Computed values

Formula & Symmetry & Case & Method & Substitution energy [eV] \\
\hline
SnGe5 & Pmm2 & P substituting for Ge (site 4 of 7), 1 in 20 & r2SCAN & 0.56 \\
B11 TiAu & P4/nmm & Bi substituting for Ti, 1 in 16 & r2SCAN & 1.94 \\